When Sn2Ge4Se3Te3 [Cm, monoclinic] is calculated with GGA-PBE, the formation energy from the elements is -0.24 eV/atom.
We ran PBE+U on EuPdZn [Pnma, orthorhombic] and found that its formation energy from the elements is -0.59 eV/atom.